Calculated properties

* tetragonal ZrCl4 (I41/amd, tetragonal): r2SCAN+rVV10 static permittivity 15.9
* KNa2CuO2 (I4mm): DFT (r2SCAN) electronic permittivity by r2SCAN 3.16
* cubic BaSb3Te4 (Pm-3m, cubic), wavelength: 633, thickness: 10: PBEsol, from the optical spectrum plasma energy of the free electrons 7.95 eV
* tetragonal LiMnS2 (P4/mmm, tetragonal): DFT (r2SCAN) root-mean-square Fermi velocity 5.50 10⁵ m/s, excess of the majority spin's squared plasma frequency over the minority's 16.5 eV²
* WNiB2 (Pmma), (111) surface, no spin: DFT (r2SCAN) surface energy 2.36 J/m²
* SrGeSe2 (Cc): r2SCAN+rVV10 volume 28.7 Å³ per atom
* orthorhombic AgPbMgF5 (Pbcn, orthorhombic): DFT (r2SCAN) volume 13.3 Å³ per atom
* rhombohedral Ba3Pt2Bi2I (R-3m, rhombohedral): r2SCAN+rVV10 theoretical band gap 0.00 eV
* Nd2PbC (P63/mmc): DFT (r2SCAN) energy of formation -0.46 eV per atom
* tetragonal PaRh2Cu (P4/mmm, tetragonal): DFT (PBEsol) net moment 0.00 μB per atom
* monoclinic AgMgF5 (C2/c, monoclinic): DFT (r2SCAN) energy above competing phases 112 meV/atom, cohesive energy 3.48 eV/atom
* SrO (P63/mmc): a calculation of effective masses (r2SCAN on HSE06's structure, without spin-orbit coupling) mean hole mass 1.13 mₑ, density-of-states mass of the electrons 0.42 mₑ, electron mass in the lightest direction 0.38 mₑ, electron mass in the heaviest direction 0.53 mₑ, electrons' distance to the next band at their edge 3.74 eV, density-of-states mass of the holes 2.25 mₑ [lab value: SrO (Fm-3m): electron mass 0.77 m_e (polaron, Hall mobility)]